At the PBE level, ordered AlP$_{0.5}$As$_{0.5}$ (P$\bar{4}$m2, No. 115) (+2.4% biaxial strain in (001), no Poisson relaxation) shows an average distance from each atom to its closest neighbor of 2.457 angstrom, a shortest As–X distance (X in the first shell) of 2.501 angstrom and a longest As–X distance (X = first-shell neighbor) of 2.501 angstrom. According to PBEsol, BST50 (Fm$\bar{3}$m, No. 225) (under uniaxial strain of +3% in the [111] direction, other dimensions fixed) has an average distance from each atom to its closest neighbor of 2.145 angstrom, a shortest Ba–X distance (X in the first shell) of 2.781 angstrom and a longest Ba–X distance (X = first-shell neighbor) of 2.836 angstrom. According to PBEsol, magnesium oxide (P4$_2$/mnm, No. 136) (under uniaxial strain of +2% in the [001] direction, other dimensions fixed) has an average distance from each atom to its closest neighbor of 1.972 angstrom, a shortest Mg–X distance (X in the first shell) of 1.972 angstrom and a longest Mg–X distance (X = first-shell neighbor) of 2.011 angstrom. At the PBEsol level, IrCu (P-6m2) (on the lattice of CoCu) shows an average distance from each atom to its closest neighbor of 2.453 angstrom and an average of the 12 shortest interatomic distances from the Ir site of 2.487 angstrom. According to PBE, ordered InSb$_{0.25}$As$_{0.75}$ (P$\bar{4}$3m, No. 215) has an average distance from each atom to its closest neighbor of 2.708 angstrom, a unit-cell edge length a of 6.285 angstrom and an average of the 4 shortest interatomic distances from the In site of 2.722 angstrom. According to PBEsol, a sheet of RhO2 (+2% biaxial strain in its plane) has an average distance from each atom to its closest neighbor of 1.998 angstrom, a z$_{max}$ − z$_{min}$ of the atomic positions of 1.765 angstrom, a shortest O–X distance (X in the first shell) of 1.998 angstrom and a longest O–X distance (X = first-shell neighbor) of 1.998 angstrom. According to PBEsol, a sheet of WTe2 (+3% uniaxial strain along a shortest lattice vector, other dimensions held) has an average distance from each atom to its closest neighbor of 2.710 angstrom, a z$_{max}$ − z$_{min}$ of the atomic positions of 3.584 angstrom, a shortest W–X distance (X in the first shell) of 2.710 angstrom and a longest W–X distance (X = first-shell neighbor) of 2.727 angstrom. According to PBEsol, a two-dimensional crystal of nickel bromide (+1% in-plane uniaxial strain perpendicular to the shortest lattice vector) has an average distance from each atom to its closest neighbor of 2.498 angstrom, a z$_{max}$ − z$_{min}$ of the atomic positions of 2.754 angstrom, a shortest Ni–X distance (X in the first shell) of 2.498 angstrom, a longest Ni–X distance (X = first-shell neighbor) of 2.509 angstrom and a lateral strain ε$_{lat}$ (in-plane) of -0.276 %. At the PBE level, ordered Mg$_{0.375}$Zn$_{0.625}$O (Pm, No. 6) (+2.25% [001]/[010] shear strain) shows an average distance from each atom to its closest neighbor of 1.992 angstrom, a shortest O–X distance (X in the first shell) of 1.981 angstrom and a longest O–X distance (X = first-shell neighbor) of 2.023 angstrom. At the PBEsol level, CuInSn$_2$P$_4$ (I$\bar{4}$, No. 82) (under uniaxial strain of +2.4% in the [001] direction, other dimensions fixed) shows an average distance from each atom to its closest neighbor of 2.392 angstrom, a shortest P–X distance (X in the first shell) of 2.293 angstrom and a longest P–X distance (X = first-shell neighbor) of 2.565 angstrom. At the PBE+D3(BJ) level, tungsten diselenide (P6$_3$/mmc, No. 194) (in the WS$_2$ lattice) shows an average distance from each atom to its closest neighbor of 2.500 angstrom and an average of the 3 shortest interatomic distances from the Se site of 2.500 angstrom. At the PBE level, a two-dimensional crystal of ZrPb$_3$S$_8$ shows an average distance from each atom to its closest neighbor of 2.647 angstrom, a z$_{max}$ − z$_{min}$ of the atomic positions of 3.138 angstrom, a unit-cell edge length a of 3.784 angstrom, a unit cell dimension b of 13.33 angstrom and an average of the 6 shortest interatomic distances from the Pb site of 2.701 angstrom. At the PBE level, ScCu$_2$InO$_4$ (P$\bar{3}$m1, No. 164) (under uniaxial strain of +2% in the [1$\bar{1}$00] direction, other dimensions fixed) shows an average distance from each atom to its closest neighbor of 1.934 angstrom, a shortest Sc–X distance (X in the first shell) of 2.160 angstrom and a longest Sc–X distance (X = first-shell neighbor) of 2.182 angstrom. In the lab, Ni (Fm-3m) shows a = 3.52 Å (fcc, 298 K). According to PBE, fcc nickel has an average distance from each atom to its closest neighbor of 2.489 angstrom, a unit-cell edge length a of 3.520 angstrom and an average of the 12 shortest interatomic distances from the Ni site of 2.489 angstrom. According to PBE, L10 MnPd (+3.6% [100]/[001] shear strain) has an average distance from each atom to its closest neighbor of 2.683 angstrom, a shortest Mn–X distance (X in the first shell) of 2.683 angstrom and a longest Mn–X distance (X = first-shell neighbor) of 2.842 angstrom. At the PBE level, Ta5VC6 (P-3m1) (+3% uniaxial strain along [11-20], other dimensions held) shows an average distance from each atom to its closest neighbor of 2.208 angstrom, a shortest C–X distance (X in the first shell) of 2.154 angstrom and a longest C–X distance (X = first-shell neighbor) of 2.275 angstrom. At the PBEsol level, ScIn$_2$AlO$_6$ (R3, No. 146) (+2.4% biaxial strain in (0001), no Poisson relaxation) shows an average distance from each atom to its closest neighbor of 2.026 angstrom, a shortest In–X distance (X in the first shell) of 2.135 angstrom and a longest In–X distance (X = first-shell neighbor) of 2.318 angstrom. At the PBEsol level, lanthanum copper oxyselenide (P4/nmm, No. 129) (under uniaxial strain of +2% in the [100] direction, other dimensions fixed) shows an average distance from each atom to its closest neighbor of 2.419 angstrom, a shortest Cu–X distance (X in the first shell) of 2.484 angstrom and a longest Cu–X distance (X = first-shell neighbor) of 2.507 angstrom. According to PBEsol, Nb2AlC MAX phase (P63/mmc) (on the lattice of Nb2GaC) has an average distance from each atom to its closest neighbor of 2.328 angstrom and an average of the 12 shortest interatomic distances from the Al site of 2.965 angstrom. At the PBEsol level, a sheet of GeSSe shows an average distance from each atom to its closest neighbor of 2.465 angstrom, a z$_{max}$ − z$_{min}$ of the atomic positions of 2.892 angstrom, a unit-cell edge length a of 3.486 angstrom and an average of the 6 shortest interatomic distances from the Ge site of 2.479 angstrom. According to PBEsol, FeCo$_3$ (P4/mmm, No. 123) (+2% biaxial strain in (001), no Poisson relaxation) has an average distance from each atom to its closest neighbor of 2.472 angstrom, a shortest Co–X distance (X in the first shell) of 2.460 angstrom and a longest Co–X distance (X = first-shell neighbor) of 2.533 angstrom. According to PBE, selenium (Pmma, No. 51) (remark: doubtful) has an average distance from each atom to its closest neighbor of 2.637 angstrom and a unit cell dimension c of 4.383 angstrom. At the PBEsol level, ordered Sn$_{0.5}$Si$_{0.5}$O$_2$ (Cmmm, No. 65) (-3% biaxial strain in (001), no Poisson relaxation) shows an average distance from each atom to its closest neighbor of 1.802 angstrom, a shortest Si–X distance (X in the first shell) of 1.706 angstrom and a longest Si–X distance (X = first-shell neighbor) of 1.850 angstrom. According to PBE, RbKCl2 (P4/mmm) (-2.4% uniaxial strain along [001], other dimensions held) has an average distance from each atom to its closest neighbor of 3.357 angstrom, a shortest K–X distance (X in the first shell) of 3.333 angstrom and a longest K–X distance (X = first-shell neighbor) of 3.340 angstrom.